First-principles data

formula; symmetry; system; method; theoretical band gap [eV]
orthorhombic YCu2Zn(100) slab; Pnma, #62; d_slab = 10.2 Å; DFT (r2SCAN); 0.00
tetragonal HfNb2N(100) slab; P4/nmm, #129; d_slab = 9.7 Å; DFT (r2SCAN); 0.00
monoclinic IrSiTe(100) slab; P2_1/c, #14; d_slab = 5.8 Å; revTPSS; 0.16
MgSc3Pd2; -; slab model of the (110) surface, approximately 12 Å thick; hybrid DFT (HSE06); 0.00
orthorhombic Y3Pt2Si3(110) slab; Cmcm, #63; d_slab = 7.8 Å; optPBE-vdW; 0.00
Cd3Zn3S4Se2; Cm; -; evGW@r2SCAN; 2.35
V4Rh4Co; I4/mmm; (001) surface, 7.3 Å film; hybrid DFT (HSE06); 0.00
Ta6Fe7; R-3m; (10-11) surface, 8.2 Å film; DFT (PBEsol); 0.00
MgRh4Zn3; R-3m; -; N12; 0.00
MgGa5; C2/m; (110) surface, 11.0 Å film; TASK; 0.00
tetragonal Ba2SrGa; P4/mmm, #123; -; hybrid DFT (HSE06); 0.00
cubic HfAu2Zn(110) slab; Fm-3m, #225; d_slab = 4.6 Å; hybrid DFT (HSE06); 0.00
monoclinic rubidium tin trichloride; P2_1/m, #11; -; OFR2; 2.96
orthorhombic Ti2NbSn(110) slab; Cmcm, #63; d_slab = 10.4 Å; DFT (r2SCAN); 0.00
tetragonal TiTe4; P4/mcc, #124; -; PBEsol+SOC; 0.00
orthorhombic Ru2CuAl3(010) slab; Cmmm, #65; d_slab = 6.2 Å; hybrid DFT (HSE06); 0.00